DFT results

* substitutional Mo on the Zr site in amorphous Ru₅₀Zr₅₀, site average: PBEsol on r2SCAN geometries (remark: not checked against measurements; a learned potential made the glass; only 1 site gave a value) E_sub (vs. bulk Mo and bulk Zr) 1.60 eV
* aqueous cleavage of the Sn-O bond of Sn(OH)3-OZn(OH)(H2O)2 (a cluster model of an oxide of In, Ga, Zn or Sn, such as IGZO or ITO) by HF, 3 extra explicit H2O, [etchant] = 1 M, incoming ligand coordinates to the metal first: LC-ωPBE-D3(BJ)/SMD//B3LYP-D4 (remark: this method missed its lab check; includes the metal's uptake of water; the metal may hold too few waters; forms with a further bridge, which can be much lower, were left out) ΔG(separated reactants → reactant complex) at 25 °C -109.5 kJ/mol, Gibbs energy of activation Δ‡G for TS1 measured from the isolated reactants (formation of the Sn-F bond, 25 °C) -64.5 kJ/mol, Gibbs free energy of the first intermediate (bond intact, new non-water ligand on the metal) relative to the separated reactants at 25 °C -131.6 kJ/mol, relative Gibbs energy of TS2 (2 H transfers, 25 °C, separated reactants = 0) -77.1 kJ/mol, ΔG(IM2) relative to isolated reactants (bond unbroken, new metal-bound group other than H₂O, T = 25 °C) -79.3 kJ/mol, ΔG(TS3, Sn–O cleavage) vs. separated reactants at 25 °C -75.1 kJ/mol
* As-terminated In₀.₅Ga₀.₅As(001) capped with Al₂O₃, As atom (bonded to 1 Ga at 2.47 Å, 1 As at 2.49 Å and 1 In at 2.65 Å; 2.3 Å from the defect's centre; 1.0 Å into the In0.5Ga0.5As from the interface) at a regular As-As bond with added H (charge +1; 1.4 Å into the In0.5Ga0.5As from the interface) in a stack: HSE06 ΔSCF (remark: atoms' shifts narrowly missed their lab check; one small model of the interface; the alloy is an ordered stand-in) ΔE_B(As 3d) relative to the same atom in the defect-free system 0.13 eV
* neutral Be atom interacting with a neutral Ti atom in vacuum, lowest-energy state found, with respect to the isolated atoms: scalar-relativistic r2SCAN (remark: not checked against measurements; r2SCAN's free Ti atom has a configuration that isn't the lowest in CCSD(T)) interaction energy at a separation of 0.6 Å 146.2 eV, interaction energy at a separation of 0.7 Å 89.49 eV, interaction energy at a separation of 0.8 Å 53.88 eV, interaction energy at a separation of 0.9 Å 32.26 eV, interaction energy at a separation of 1 Å 19.60 eV, interaction energy at a separation of 1.1 Å 12.34 eV
* amorphous indium gallium zinc oxide with an atomic ratio of In:Ga:Zn = 4:1:1, O atom (neighbours Ga at 1.81 Å (which has 4 O), In at 2.13 Å (6 O), In at 2.18 Å (4 O); 2.62 Å from the defect) at an O vacancy holding one H (charge +1; as H on metal; the missing O was bonded to 3 In and 1 Ga; nearest metals In at 2.1 Å, Ga at 2.2 Å, In at 2.3 Å, In at 2.7 Å and Zn at 3.0 Å): HSE06 ΔSCF on r2SCAN geometries (remark: not checked against measurements; a learned potential made the glass; without the cell's charged background, about 0.2 eV higher per unit of positive charge) O 1s core-level binding energy shift relative to the O average in the defect-free film 0.06 eV
* substitutional Cl at the Ru site of the Σ5 (210)[001] symmetric tilt grain boundary in CsCl-type RuAl, substitutional at the most open Ru site, one solute per 1.19 nm²: r2SCAN (remark: not checked against measurements) solute segregation energy, referenced to a substitutional site in bulk RuAl (negative values favour segregation) -1.38 eV
* Al₂Cu (space group I4/mcm), free-standing (101) nanofilm (thickness 3 nm), 48 atomic layers thick, Al surface and Cu subsurface layers 0.34 Å apart on each side before relaxation, [1-1-1] transport at 300 K, resolved by projection onto atom-centered spheres: r2SCAN G_layer/G_total (ballistic, layer 19 from the top, Al) 1.4 %, G_layer/G_total (ballistic, layer 20 from the top, Cu) 3.5 %, G_layer/G_total (ballistic, layer 21 from the top, Al) 1.5 %, G_layer/G_total (ballistic, layer 22 from the top, Al) 1.5 %, G_layer/G_total (ballistic, layer 23 from the top, Cu) 3.6 %, G_layer/G_total (ballistic, layer 24 from the top, Al) 1.5 %
* hydroxylated α-Al2O3(0001), with 15.3 bridging OH per nm², reaction O-AlMeCl* + H2O → O-AlCl(OH)* + CH4 (co-reactant's ligand exchange; following O-H* + AlMe2Cl → O-AlMeCl* + CH4; the grafted Al is bonded to one O and two OH of the surface), 1.37 nm² cell: r2SCAN+rVV10 net charge of the reacting Al atom from Bader analysis of the transition state 2.56 e, net charge of the reacting C atom from Bader analysis of the transition state -0.58 e, net charge of the reacting O atom from Bader analysis of the transition state -1.29 e, net charge of the reacting H atom from Bader analysis of the transition state 0.53 e
* Hf₂Si₂O₅N₂ (amorphous), reaction Hf-N + HF → Hf-F + H-N of one molecule with one Hf-N bond, one representative site: d(Hf–N) = 2.22 Å, attacked Hf neighbors 3 O + 4 N, leaving N neighbors 4 Hf, ∠Hf–N–Hf = 94°, 112°, 113° from this bond: PBE0-D3(BJ) on r2SCAN+rVV10 geometries (remark: a learned potential made the glass) theoretical electronic gap of the cell at k = 0 before the gas molecule enters 4.85 eV
* Si(OSiH₃)(OH)₂–OSiH₃ + H2O (aqueous Si–O cleavage assisted by H₃PO₄, SiO₂ cluster model), associative pathway, 3 additional explicit waters, etchant concentration 1 mol/L: PBE0-D3(BJ)/SMD//B3LYP-D4 (remark: this method missed its lab check) ΔG(separated reactants → reactant complex) at 25 °C 14.4 kJ/mol, relative Gibbs energy of TS1 (Si-O bond forming and H transfer, 25 °C, separated reactants taken as zero) 66.2 kJ/mol, Gibbs free energy of the first intermediate (adduct) relative to the separated reactants at 25 °C 57.2 kJ/mol, second-intermediate free energy referenced to the free reactants (adduct, 25 °C) 80.5 kJ/mol, product-complex free energy at 25 °C, referenced to the free reactants 27.1 kJ/mol
* AlNi (space group Pm-3m), under [110] uniaxial compressive stress: r2SCAN length of the most stretched Ni–Ni bond at 0% compressive strain 2.860 Å, length of the most stretched Ni–Ni bond at 0.8% compressive strain 2.878 Å, length of the most stretched Ni–Ni bond at 2% compressive strain 2.908 Å, length of the most stretched Ni–Ni bond at 4% compressive strain 2.969 Å, length of the most stretched Ni–Ni bond at 6% compressive strain 3.034 Å, length of the most stretched Ni–Ni bond at 8% compressive strain 3.111 Å
* HfO₂ in the monoclinic P21/c phase with cation-site fractions of 3.12% Gd and 3.12% Sc and a compensating O-site vacancy fraction of 1.56%, zero stress, one Hf₃₀GdScO₆₃ special quasirandom structure (SQS): r2SCAN+rVV10 (remark: not checked against measurements) energy difference from the polar Pca2_1 phase, E − E(Pca2_1) -38.8 meV per formula unit
* reaction CNH* → CN* + H* on Si-terminated ZrSi2(021) (axes c < a < b): rev-vdW-DF2 (remark: not checked against measurements) ΔE_r (each adsorbed species calculated separately) -0.47 eV
* gas-phase ion-pair formation e⁻ + Rh(MeCp)(CO)2 → Rh(MeCp)(CO)⁻ + CO⁺ + e⁻: ωB97M-V//ωB97X-D3(BJ) (remark: not checked against measurements) thermochemical threshold at 0 K 14.95 eV
* aqueous cleavage of the Si-Ge bond of SiH-Ge at a corner of a ten-atom cage cut from silicon and capped with H, as on a (111) face, with Si elsewhere (a cluster model of SiGe) by OH⁻, direct reaction in 1 M etchant without forming an adduct, 3 extra explicit solvent waters: r2SCAN-D4/SMD//B3LYP-D4 (remark: this method missed its lab check; the change with temperature is unreliable; ωB97M-V's barriers for Ge and SiGe are far above those from measured etch rates) log10 of the reaction rate per bond in 1/s from the Eyring equation at 80 °C with 1 M etchant 4.0
* β-Si₃N₄(0001) with 6.0 NH₂/nm² and 6.0 NH/nm², band of the antisymmetric N-H stretch of weakly hydrogen-bonded NH2 bonded to Si (9 modes per cell), 1.5 nm² per periodic cell: r2SCAN+rVV10 bond length averaged over the stretching bonds 1.011 Å, Cartesian interatomic force constant along the bond 41.8 eV/Å², H-bond contact distance between H and N 2.24 Å
* SiF₂(CH₃)₂* dissociation to SiF(CH₃)₂* + F* at the (110) surface of molybdenum: r2SCAN+rVV10//rev-vdW-DF2 (remark: the same calculation in rev-vdW-DF2 missed its lab check) activation energy from the adsorbed reactant 0.42 eV, transition-state energy relative to the gas-phase reactant -0.16 eV
* ZnGaInO₄ (space group P2/m), Ga-site Sb (Sb(Ga)), Ga and Zn ordered in rows, charge +1, spin 1/2, about Cs symmetry, nucleus: Zn with 4 O at 1.95 to 2.03 Å, 3.25 Å from the atom with the most spin, mean of 2 alike: HSE06 (remark: this charge is never the stable one; the isotropic part lacks core polarization) a_iso(⁶⁷Zn) 5.94 MHz, axial component (A∥ − A_iso)/2 of the ⁶⁷Zn hyperfine tensor 0.21 MHz
* an isolated pair of neutral Zr and Pt atoms, lowest electronic state found, spin-unrestricted: scalar-relativistic r2SCAN spin-squared expectation value ⟨S²⟩ at 0.35 Å 1.00, spin-squared expectation value ⟨S²⟩ at 0.4 Å 2.01, spin-squared expectation value ⟨S²⟩ at 0.45 Å 6.01, spin-squared expectation value ⟨S²⟩ at 0.5 Å 6.01, spin-squared expectation value ⟨S²⟩ at 0.6 Å 6.01, spin-squared expectation value ⟨S²⟩ at 0.7 Å 2.33
* cyclo[CH(SiI₂)CHCHCHCH]* → C5H5* + SiI₂* on the Si-terminated IrSi(011) surface (b < a < c): optB88-vdW//rev-vdW-DF2 (remark: not checked against measurements) ΔE_r (each adsorbed species calculated separately) 0.29 eV
* the C54 TiSi2(001) / fcc Rh(111) junction, listed from the bottom up, matched at 1:3 surface cells, strained by up to 1.3%, close-packed rows parallel, with a the shortest axis and c the longest: r2SCAN + Landauer transport (remark: this method missed its lab check on sharp joins of pure metals; an idealized interface; it has moments that may be an artifact) area-specific resistance 1.35 fΩ m², avg. electron reflectance as seen from the bottom TiSi₂ side 26.8 %, mean electron reflectivity seen from the upper Rh 81.7 %, Landauer conductance per unit cross-sectional area 0.4008 ×10¹⁵ S/m²
* tetragonal (P42/nmc) Hf0.5Zr0.5O2 with Al on 6.25% of the cation sites, Gd on 6.25% of the cation sites and compensating vacancies on 3.12% of the O sites, stress-free, one quasi-random Hf14Zr14Al2Gd2O62 cell: r2SCAN+rVV10 (remark: the tetragonal cell is distorted, and is tetragonal only on average) effective coordination of Gd atoms 7.1, mean interatomic distance from Gd to its bonded neighbors 2.349 Å, effective coordination of O atoms 3.3, mean interatomic distance from O to its bonded neighbors 2.120 Å
* β-Ga₂O₃ (space group C2/m), Ga-site W (W(Ga)), lowest-energy configuration for each charge state: HSE06 (remark: not checked against measurements) (+3/+2) triple donor level above the valence band 1.96 eV, dε(+3/+2)/dP, referenced to the VBM -12 meV/GPa, linear pressure coefficient of E_CBM − ε(+3/+2) 58 meV/GPa
* thermal ALD of Ru on Ru(0001) from Ru(cymene)(chd), then HI, then H2, doses: 10 Pa for 2 s then 100 Pa for 10 s then 100 Pa for 10 s, with 5 s purges, chd: 1,3-cyclohexadiene, cymene: p-cymene: a mean-field microkinetic model on rev-vdW-DF2 (worse than guessing on published processes) (remark: this model missed its lab check; the model has no sink for the precursor's carbon, so any that stays limits growth; no growth of Ru; that may be false, as this functional puts deposition too far uphill) net Ru growth per cycle at 200 °C 0.00 atoms/nm²